Simulation summary

HSE06 gives Hf2Cu2Sc2AsS7 in P21/m, #11 (intermediate pair configuration) (remark: doubtful: it includes the strain energy of another functional's geometry) a pair interaction energy (negative = attractive) of -0.481 eV.
PBEsol gives a (010)-oriented surface of TiV2WN2 (titanium vanadium tungsten nitride) in Imm2, #44 (d_slab = 4.2 Å) a DOS within ~0.2 eV of EF of 0.619 states/eV per atom.
PBEsol predicts that VGa4 intermetallic in Im-3m, #229 has a net magnetic moment μ of 0.1 μB/atom.
PBEsol predicts that K2AlF6 (potassium aluminum fluoride) in P-3m1, #164 has an E_form of -2.8 eV atom⁻¹.
r²SCAN predicts that a (010)-oriented surface of ScTa2Ru intermetallic in Immm, #71 (d_slab = 9.0 Å) has a DOS within ~0.2 eV of EF of 0.839 states/eV per atom.
AM05 gives Zn5CdS5Te in P3m1, #156 a calculated HOMO-LUMO gap of 0.137 eV.
PET-OMAD-S (machine-learned potential) gives the (110) surface of MgHf2Zr in P4mm (8.8 Å film) a surface energy σ of 1.5 J m-2.
HSE06 predicts that a (101)-oriented surface of CsAlTe2 (cesium aluminum telluride) in I4/mcm, #140 (d_slab = 13.9 Å) has a surface energy σ of 0.2 J m-2.
HSE06 predicts that a (11-20)-oriented surface of AuLaAsH in P3m1, #156 (d_slab = 10.8 Å) (remark: doubtful: it includes the strain energy of another functional's geometry) has a surface energy σ of 0.7 J m-2.
TM predicts that Ta2Pd3 in I4/mmm (remark: doubtful: it includes the strain energy of another functional's geometry) has an E_form of -0.3 eV atom⁻¹.
r²SCAN predicts that the (100) surface of CrRh8 in I4/mmm (8.0 Å film) has a surface energy σ of 2.6 J m-2.
LDA predicts that a niobium dopant on a zirconium site (site 1 of 2) in ordered Hf0.25Zr0.75O2 in C222, #21 (1 of 12 replaced) (remark: doubtful: the moment doesn't fit the electron count, so bands are partly filled on this k-mesh) has a total spin magnetic moment of the cell of 0.776 μB and a maximum site-projected spin moment of 0.483 μB.
HSE06 gives FeRu5Sn6 intermetallic in C2/m, #12 (remark: doubtful: it includes the strain energy of another functional's geometry) a mixing energy relative to FeSn and RuSn in the P6/mmm structure of -87.85 meV/atom.
HSE06 gives an antimony dopant on a tin site in NbMoSn4 intermetallic in I4/mcm, #140 (1 of 16 replaced) a ΔE_sub of -0.3 eV.
LDA predicts that ordered InAs0.25Sb0.75 in I-42m, #121 has a calculated HOMO-LUMO gap of 0.000 eV.
r²SCAN+D4 gives a (100)-oriented surface of LaAg2Al2 intermetallic in I4/mmm, #139 (d_slab = 4.5 Å) a DOS within ~0.2 eV of EF of 0.898 states/eV per atom.
r²SCAN+rVV10 gives a neutral vacancy on the germanium sublattice in AuGeAs2 in I-42d, #122 (32-atom supercell) a DOS within ~0.4 eV of EF of 0.463 states/eV per atom.
r²SCAN gives the (010) surface of alpha-Li2IrO3 in C2/m (8.4 Å film) a mean nearest-neighbour distance of 1.911 Å, a film thickness t from the outermost nuclear positions of 8.600 Å and a shortest nearest-neighbor distance of 1.715 Å.
r²SCAN gives Sc3Pd2Ag intermetallic in P4/mmm, #123 a DOS within ~0.4 eV of EF of 0.687 states/eV per atom.
PBEsol gives an iridium dopant on a tantalum site in LaTaO4 (lanthanum tantalum oxide) in Cmc21, #36 (1 of 4 replaced) a total spin magnetic moment of the cell of 2 μB.
PBEsol predicts that a neutral Fe-on-Rh antisite in CrFe4Rh in F-43m (24-atom cell) (remark: doubtful) has a DOS within ~0.4 eV of EF of 1.036 states/eV per atom, a spin polarization around the Fermi energy of 2.60 %, a total spin magnetic moment of the cell of 22.8 μB and a maximum site-projected spin moment of 2.671 μB.
SG4 gives a (010)-oriented surface of NiV2Se4 (nickel vanadium selenide) in C2/m, #12 (d_slab = 6.7 Å) a work function Φ of 4.9 eV.
HSE06 gives Sr2ZnGa4Ge3 (strontium zinc gallium germanide) in P-4m2, #115 a DOS within ~0.4 eV of EF of 0.242 states/eV per atom.
PBEsol+DMFT predicts that V3Ag2S6Te in P-62m, #189 has a largest lasting magnetic moment of any d shell in the paramagnetic regime of 0.310 μB and a largest instantaneous d-shell moment m_inst of 1.840 μB.